DFT results

Zn₃STe₂ (space group Cc); DFT (PBEsol); electron effective mass: 0.11 m0